Computed values

With rev-vdW-DF2, we obtain for the band of the scissor of CH2 bonded to two C (mixed with the antisymmetric deformation of CH3 bonded to C; one mode per cell) at the reacting site after the step O-H* + O-Si(nPr)Cl2* → (O)2Si(nPr)Cl* + HCl (earlier: Si(nPr)Cl3 binds at O-H and loses Cl as HCl) on amorphous SiO2 with 4.1 OH per nm² (1.5 nm² cell) (remark: such values missed their lab check in r2SCAN+rVV10; one small patch, and a learned potential made the glass; the product may have lower forms) a harmonic wavenumber of 1436 cm-1.